compound & symmetry & case & method & remark & result \\
\hline
sapphire (aluminum oxide) & - & C–N defect pair (C$_\text{Al}$–N$_\text{O}$), charge 0, C1 symmetry, local vibrational mode: the highest of 3, shared by the defect's C and N & r²SCAN & its lab check passed, but had no case like this & mode frequency (harmonic) 1506 cm^-1; harmonic LVM frequency (defect nitrogen as ¹⁵N instead of ¹⁴N) 1489 cm^-1; harmonic vibrational wavenumber after ¹²C → ¹³C isotopic substitution of the defect's C 1469 cm^-1 \\
α-quartz SiO2 & P3221 & C on Si's site next to Zr on Si's site, charge 0, C1 symmetry, local vibrational mode: the highest of 5, in a phonon gap & r²SCAN & its lab check passed, but had no case like this; the structure may be metastable in r2SCAN & mode frequency (harmonic) 1027 cm^-1; harmonic vibrational wavenumber after ¹²C → ¹³C isotopic substitution of the defect's C 1011 cm^-1 \\
clean Si(001)-(2×1) surface & - & gain peak (mostly the antisymmetric Si-H stretch of SiH2 bonded to Si) in the infrared difference spectrum (after less before, reacting groups only, field normal to the surface, 20 cm-1 line width) of the step Si2H6(g) → Si2H5* + H* (at the two atoms of one dimer (bare Si and bare Ge)), 2.4 nm² cell & r²SCAN+rVV10 & the product may have lower forms & harmonic normal-mode frequency 2219 cm^-1 \\
β-Si$_{3}$N$_{4}$(0001) functionalized with NH$_{2}$ at 6.0/nm² and NH at 6.0/nm² & - & band of the antisymmetric C-H stretch of CH2 bonded to two C (mixed with the antisymmetric C-H stretch of CH2 bonded to C and Si; antisymmetric C-H stretch of CH3 bonded to C; one mode per cell) at the reacting site after the step N-H* + Si(nPr)Cl3 → N-Si(nPr)Cl2* + HCl, 1.5 nm² cell & rev-vdW-DF2 & such values missed their lab check in r2SCAN+rVV10; the product may have lower forms & harmonic normal-mode frequency 2978 cm^-1 \\
bare (0001)-oriented Ru & - & band of the rock of CH2 bonded to C and three Ru (one mode per cell) at the reacting site before the step Et* + H* → C2H6 (earlier: C2H6 dissociates at a bond to H), 1.0 nm² cell & GGA-PBEsol & such values missed their lab check in r2SCAN+rVV10 & harmonic normal-mode frequency 584 cm^-1 \\
hydroxylated m-HfO$_{2}$($\bar{1}$11) with 2.3 terminal and 2.3 bridging OH groups per nm² & - & band of the O-H stretch of OH bonded to Hf (one mode per cell) at the reacting site before the step OH* + CF3COOH → O2CCF3* + H2O, 1.3 nm² cell & r²SCAN+rVV10 & such values missed their lab check in r2SCAN+rVV10 & harmonic normal-mode frequency 3809 cm^-1; fundamental frequency in the Morse oscillator model 3623 cm^-1; harmonic freq. (deuterated, H → D) 2772 cm^-1 \\
gaseous S2Cl2 & - & name: disulfur dichloride & ωB97X-D3(BJ) & - & ω_1 (harmonic, 6 modes in ascending order) 94 cm^-1; ω_2 (harmonic, 6 modes in ascending order) 214 cm^-1; ω_3 (harmonic, 6 modes in ascending order) 255 cm^-1; ω_4 (harmonic, 6 modes in ascending order) 505 cm^-1; ω_5 (harmonic, 6 modes in ascending order) 516 cm^-1; ω_6 (harmonic, 6 modes in ascending order) 568 cm^-1 \\
AlN(0001) with 0.75 ML NH$_{2}$ and 0.25 ML NH$_{3}$ on the top-layer Al atoms & - & band of the wag of NH2 bonded to Al (mixed with the torsion of NH2 bonded to Al; motion of the slab's own bonds; the 3rd highest in wavenumber of 3 such; 6 modes per cell), 1.0 nm² cell & rev-vdW-DF2 & the slab has an unscreened polarization field & intensity-weighted ⟨ν̃_harm⟩ 571 cm^-1 \\
wurtzite gallium nitride & - & vacancy–H defect pair (v$_\text{Ga}$–H$_\text{i}$), charge -2, Cs symmetry, local vibrational mode: the 2nd highest of 4, a bend or wag of H across its bond to N & PBEsol at r²SCAN's lattice & - & mode frequency (harmonic) 1004 cm^-1 \\